CeCo2Ge2 in I4/mmm, tetragonal by r2SCAN => net magnetization 0.14 T, P(EF) -17 %
ScZr2NiCu2In3 in Amm2 by r2SCAN => net magnetization 0.029 T, P(EF) -22 %
Zr3Co8Ni in R3m by r2SCAN => net magnetization 0.75 T, P(EF) -44 %
Ba3Mn2O9Pu in P-3m1, trigonal by r²SCAN+U => net magnetization 0.57 T, P(EF) 100 %
AmCl6Fr2K in Fm-3m, cubic by r²SCAN+rVV10 => net magnetization 0.20 T
Cl5F4Pu4 in I4/m, tetragonal by r2SCAN => net magnetization 1.05 T, P(EF) 100 %
Al2Cr2V3 in R-3m, rhombohedral by r2SCAN => net magnetization 0.15 T, P(EF) 53 %
Ag2Cs3F9In in P-3m1, trigonal by r2SCAN => net magnetization 0.043 T, P(EF) -100 %
In3Sc2Te6U in C2/m, monoclinic by r²SCAN+rVV10 => net magnetization 0.092 T, P(EF) 72 %
Fe8Ni in I4/mmm, tetragonal by r2SCAN => net magnetization 2.48 T, P(EF) -38 %
AlFeRh2 in P4/mmm, tetragonal by r2SCAN => net magnetization 0.98 T, P(EF) -43 %
Co4EuLiP4 in P4/mmm, tetragonal by r2SCAN => net magnetization 0.69 T, P(EF) 36 %
Tl2PaNpO6 in I4/mmm by r2SCAN => net magnetization 0.14 T
GaLa2Si in Amm2, orthorhombic by r2SCAN => net magnetization 0.11 T, P(EF) 52 %
Ti6GaAl in P-6m2 by r2SCAN => net magnetization 0.00 T, P(EF) 6 %
AcORhSb in P4/nmm, tetragonal by r2SCAN => net magnetization 0.039 T, P(EF) 22 %
MnFeIrGa in F-43m by r2SCAN => net magnetization 1.50 T, P(EF) -59 %
Ca2NiRh in R3m by r²SCAN+rVV10 => net magnetization 0.031 T, P(EF) -61 %
FeIrMg2O6 in R3, rhombohedral by r²SCAN+U => net magnetization 0.34 T, P(EF) 100 %
MgTi5Co6 in Immm by r2SCAN => net magnetization 0.29 T, P(EF) 79 %
BiGaNSc4 in Cmcm, orthorhombic by r2SCAN => net magnetization 0.066 T, P(EF) 34 %
Ba4GeP in P4/mmm by r2SCAN => net magnetization 0.048 T, P(EF) 79 %
CrSb2Te6Tl3 in C2/m, monoclinic by r²SCAN+rVV10 => net magnetization 0.092 T, P(EF) 54 %
AgCs2O4Pd in Amm2, orthorhombic by r2SCAN => net magnetization 0.060 T
AgMnTe2 in P1, triclinic by r²SCAN+rVV10 => net magnetization 0.001 T, P(EF) 2 %
Ag2Ba6Ni in P2_1/c, monoclinic by r2SCAN => net magnetization 0.019 T, P(EF) 9 %
AgGaLa2 in P4/mmm, tetragonal by r2SCAN => net magnetization 0.036 T, P(EF) 1 %
Rb4S4V in P4_2/nmc, tetragonal by r²SCAN+rVV10 => net magnetization 0.041 T
Co5Ni6Rh in Cmmm, orthorhombic by r2SCAN => net magnetization 1.31 T, P(EF) -56 %
BaF4ORh in Pbcm, orthorhombic by r2SCAN => net magnetization 0.12 T, P(EF) -98 %
PdSiV6 in Pm-3, cubic by r2SCAN => net magnetization 0.27 T, P(EF) 34 %
Co6Ga6Mg in Immm, orthorhombic by r2SCAN => net magnetization 0.61 T, P(EF) -41 %